Computed values

Calculations on a regular Si-Si bond with added OH near the interface of SiO2 on Si0.75Ge0.25(001) strained to Si (1.6 Å deep in Si0.75Ge0.25, measured from interface 1) with HSE06 (remark: one site in one model; one charge is only metastable; a lower structure may be missing; its depth differs with its charge; this method missed its lab check) yield a trap energy E_T − E_V for the +1/0 transition, with respect to the Si0.75Ge0.25 valence band of 1.30 eV and a trap energy E_T − E_V for the +1/-1 transition, with respect to the Si0.75Ge0.25 valence band of 0.92 eV.